First-principles data

r²SCAN predicts that oxygen at the arsenic position in ZB GaAs (spin state with total moment 1 μB for defect charge 0 and 0 μB for defect charge -1) (remark: one charge is never the lowest (negative U); this method missed its lab check) has a transition level ε(0/-) measured from the VBM of 0.69 eV and a transition level ε(0/-) measured down from the CBM of 0.27 eV. Measurements on GaAs (F-43m) find a defect level below the conduction band of 825 meV (for O, deep acceptor, O on As site (EL-0)).

DD-RSH-CAM predicts that Ag on Ti's site in cubic SrTiO3 [Pm-3m] (remark: less sure for a partly filled d or f shell) has a transition level ε(+/-) measured from the VBM of 1.07 eV, a transition level ε(+/-) measured down from the CBM of 3.20 eV, a transition level ε(-/2-) measured from the VBM of 1.77 eV, a transition level ε(-/2-) measured down from the CBM of 2.50 eV, a transition level ε(2-/3-) measured from the VBM of 2.51 eV and a transition level ε(2-/3-) measured down from the CBM of 1.75 eV.

r2SCAN+rVV10 with HSE06 band edges predicts that niobium at the cadmium position in sphalerite-type CdTe (remark: spin-orbit coupling matters here, and is left out; less sure for a partly filled d or f shell) has a transition level ε(+/0) measured from the VBM of 1.56 eV and a transition level ε(+/0) measured down from the CBM of 0.02 eV.

DD-RSH-CAM predicts that a copper interstitial defect in Si2CN4 [Aea2] (remark: a lower state may be missing; less sure for a partly filled d or f shell; a charge may not be stable; the carriers may be the host's own; this method missed its lab check) has a transition level ε(-/2-) measured from the VBM of 5.28 eV and a transition level ε(-/2-) measured down from the CBM of 2.18 eV.